Zn0.67Mg0.33O (wurtzite), Sn content 2.08% of cation sites, compensating cation vacancies 2.08% of cation sites, stress-free, one quasi-random Zn30Mg16SnO48 cell / DFT (LDA) (remark: not checked against measurements; linear only in small strains; functionals disagree widely) / k_t²: 45.5 %
Al0.75Sc0.25N (wurtzite), La content 8.33% of cation sites, (0001) film at -3% biaxial strain, one quasi-random Al32Sc12La4N48 cell / DFT (LDA) (remark: the same calculation in r2SCAN+rVV10 missed its lab check) / k_t²: 10.3 %
Al0.75Sc0.25N (wurtzite), Zr content 6.25% of cation sites, compensating cation vacancies 2.08% of cation sites, (0001) film at +2% biaxial strain, one quasi-random Al32Sc12Zr3N48 cell / r²SCAN+rVV10 (remark: this method missed its lab check; functionals disagree widely) / k_t²: 29.3 %
GaN (wurtzite), Sc content 20.8% of cation sites, stress-free, one quasi-random Ga38Sc10N48 cell / DFT (LDA) (remark: not checked against measurements) / k_t²: 5.5 %